PBE gives TiNbAl6 in C2/m an electronic density of states near the Fermi level (within about 0.2 eV) of 0.319 states/eV per atom.